Calculations on an O atom (bonded to 1 In and 2 Ga; 2.92 Å from the defect) at an O vacancy holding one H (charge +1; as H on metal; the missing O was bonded to 3 In and 1 Ga; nearest metals Ga at 1.9 Å, In at 2.5 Å, In at 2.5 Å, In at 2.6 Å and Ga at 3.3 Å) in InGaZnO4 in a low-density amorphous state at 5.53 g/cm³ with HSE06 on r2SCAN geometries (remark: such values missed their lab check; a learned potential made the glass) yield a C_Q (e²qQ/h) of ¹⁷O of 4.69 MHz.